Task: estimate the HSE06@PBE result for cristobalite-like boron phosphate (-0.5% uniaxial strain parallel to [100]).
Answer: calculated bandgap 9.58 eV

Q: What does DFT (PBE) give for CoGeW [P-62m] (magnetic moments reversed on every other (0001) plane)?
A: The calculated bandgap is 0.00 eV.

Q: What does HSE06 hybrid DFT give for hexagonal GST (biaxially strained by -3% in the (0001) plane, cell otherwise fixed) (remark: doubtful: the run may have ended in a false, metastable or unconverged electronic or spin state)?
A: The calculated bandgap is 0.00 eV.
Experiment gives unstrained Ge2Sb2Te5 (hexagonal, P-3m1) an optical gap of 0.5 eV.

Task: estimate the HSE06@PBE result for zinc tetraphosphide (ZnP4) [P41212].
Answer: calculated bandgap 1.57 eV

Task: estimate the r²SCAN+rVV10 result for N5Nb4Ta [R-3m].
Answer: calculated bandgap 0.00 eV

Task: estimate the DFT (PBEsol) result for HILi6S2 [C2] (ε_biax = -3% in the (001) plane).
Answer: calculated bandgap 2.90 eV

Q: What does DFT (PBE) give for Ge3HfNi6Si3 [P-6m2] (ε_biax = -0.75% in the (0001) plane)?
A: The calculated bandgap is 0.00 eV.

Q: What does r²SCAN+D3(BJ) give for W4Se3Te5 [Pm] (+1.5% biaxial strain in the (001) plane)?
A: The calculated bandgap is 0.00 eV.

Task: estimate the DFT (PBE) result for CdIn4O8Zn [F-43m].
Answer: calculated bandgap 1.17 eV

Q: What does vdW-DF-cx give for Ga3In2Sb5 [I-4m2] (biaxially strained by +2.4% in the (001) plane, cell otherwise fixed)?
A: The calculated bandgap is 0.00 eV.
In experiments on unstrained Ga0.6In0.4Sb (alloy, F-43m), the band gap is 0.4 eV (polycrystal, 300 K, electrical and optical).

Q: What does DFT (PBEsol) give for cubic perovskite yttrium orthoaluminate (under 5 GPa pressure)?
A: The calculated bandgap is 2.86 eV.

Q: What does DFT (PBE) give for As4CrEu2Mn [Imm2]?
A: The calculated bandgap is 0.00 eV.

Task: estimate the GW (G₀W₀@PBE) result for BrClLi6O2 [P4/mmm].
Answer: calculated bandgap 6.73 eV

Task: estimate the HSE06 hybrid DFT result for GeO6Si2 [C222].
Answer: calculated bandgap 6.41 eV

Q: What does DFT-LDA give for O5WZr [I4mm] (at the lattice parameters of TiWO5)?
A: The calculated bandgap is 1.43 eV.

Q: What does HSE06@PBE give for SnGe3SSe3 [Pm]?
A: The calculated bandgap is 1.13 eV.